Computed values

Crystal  Symmetry  Case  Theory  Remark  ΔE<sub>f</sub> [eV]
ordered In<sub>0.25</sub>Ga<sub>0.125</sub>Al<sub>0.625</sub>N  P3m1  neutral missing N atom (VN) (site 7 of 8), 48-atom host supercell, chemical potentials taken from the elemental phases  DFT-PBE  -  5.25
magnesium oxide (MgO)  -  neutral Li in an interstitial position (Li<sub>i</sub>), in the oxygen-rich limit, using a cell of 54 atoms  r2SCAN+rVV10  -  5.93
ordered BiSbSe<sub>0.5</sub>S<sub>1.5</sub>Te  -  neutral S antisite on the Sb site (SSb) (3-fold site) in a sheet, 20-atom host supercell, chemical potentials taken from the elemental phases  DFT-PBE  -  1.17
AlGaBAs<sub>3</sub>  P3m1  neutral Al antisite on the Ga site (AlGa), 24-atom host supercell, chemical potentials taken from the elemental phases  SevenNet-l3i5 (machine-learned potential)  -  -0.34
Co<sub>2</sub>Zr  Fd-3m  neutral missing Zr atom (VZr), in the zirconium-rich limit, using a cell of 24 atoms  SevenNet-l3i5 (machine-learned potential)  -  1.66
SnHgCdS<sub>4</sub>  I-4  neutral Cd antisite on the Hg site (CdHg), 35-atom host supercell, chemical potentials taken from the elemental phases  DFT-PBEsol  -  -0.81
anatase-type tin dioxide  -  neutral Li in an interstitial position (Li<sub>i</sub>), in the oxygen-rich limit, using a cell of 30 atoms  DFT-PBEsol  doubtful: it includes the strain energy of another functional's geometry  -2.34
Co<sub>3</sub>NiSi<sub>8</sub>  Cmmm  neutral missing Si atom (VSi) (next to 4 Co), 24-atom host supercell, chemical potentials taken from the elemental phases  MACE-MPA-0 (machine-learned potential)  -  1.95
A15 Nb3Pb  Pm-3n  neutral H interstitial, 32-atom cell, Pb-rich  DFT-PBE  -  -0.22
NiAs-type CuSn  -  neutral Sn antisite on the Cu site (SnCu), in the copper-rich limit, using a cell of 32 atoms  DFT-PBEsol  doubtful  1.43
Au<sub>2</sub>Na  Fd-3m  neutral missing Na atom (VNa), in the sodium-rich limit, using a cell of 24 atoms  DFT-PBE  -  1.36
wurtzite silicon carbide  -  neutral C antisite on the Si site (CSi), -0.75% biaxial (0001) strain, 48-atom supercell, Si-rich conditions  PET-OMat-S (machine-learned potential)  -  3.55
GaAlSb2  Pm  neutral Li interstitial, 24-atom cell, from the pure elements  WC  doubtful: it includes the strain energy of another functional's geometry  -0.03
pyrite-type silicon diphosphide  -  neutral missing P atom (VP), in the phosphorus-rich limit, using a cell of 24 atoms  PET-OMat-S (machine-learned potential)  -  1.68
CSi<sub>7</sub>  Amm2  neutral missing Si atom (VSi) (site 5 of 5), in the carbon-rich limit, using a cell of 32 atoms  DFT-r2SCAN  -  2.12
MgZnO2  P3m1  neutral Zn-on-Mg antisite, under -1.5% of biaxial strain in the (0001) plane, 36-atom cell, from the pure elements  WC  doubtful: it includes the strain energy of another functional's geometry  2.37
ordered Ge<sub>0.25</sub>Si<sub>0.75</sub>  R3m  neutral missing Si atom (VSi) (next to 4 Si), in the germanium-rich limit, using a cell of 28 atoms  DFT-PBEsol  -  2.86
Ge<sub>5</sub>Si  R3  neutral missing Si atom (VSi) (site 1 of 2), in the germanium-rich limit, using a cell of 24 atoms  DFT-PBE  doubtful  2.24
ordered In<sub>0.5</sub>GaAl<sub>0.5</sub>O<sub>3</sub>  R3  neutral Ga antisite on the Al site (GaAl), 40-atom host supercell, chemical potentials taken from the elemental phases  WC  doubtful: it includes the strain energy of another functional's geometry  2.97
WTiSi<sub>4</sub>  F222  neutral missing W atom (VW), 36-atom host supercell, chemical potentials taken from the elemental phases  DFT-PBE  -  2.51
fluorite-type CuAl<sub>2</sub>  -  neutral missing Cu atom (VCu), in the aluminum-rich limit, using a cell of 24 atoms  PBEsol+D3(BJ)  doubtful: it includes the strain energy of another functional's geometry  1.48
V2MoRu  Fm-3m  neutral Ru vacancy, 32-atom cell, from the pure elements  DFT (LDA)  doubtful: it includes the strain energy of another functional's geometry  3.92
ordered KBr<sub>0.5</sub>Cl<sub>0.5</sub>  P4/mmm  neutral Cl antisite on the Br site (ClBr), 32-atom host supercell, chemical potentials taken from the elemental phases  DFT-PBE  doubtful: it includes the strain energy of another functional's geometry  -0.37
Ti<sub>2</sub>HfN<sub>3</sub>  P-3m1  neutral missing Hf atom (VHf), 48-atom host supercell, chemical potentials taken from the elemental phases  PET-OMAD-S (machine-learned potential)  -  2.84